Computed values

Q: What does DFT (r2SCAN) give for MgZnPb2P4O16 [#12]?
A: The formation energy is -2.1 eV/atom.

Q: What does DFT (r2SCAN) give for CoAgNi6 [#10]?
A: The formation energy is 0.2 eV/atom.